DFT results

| crystal | theory | nearest-neighbour O_ads–Mo_surf distance [angstrom] | nearest-neighbour Si_ads–Mo_surf distance [angstrom] | longest O-Si bond length in the adsorbate [angstrom] |
|---|---|---|---|---|
| OSiO adsorbed on Mo(321) | rev-vdW-DF2 | 2.14 | 2.42 | 1.69 |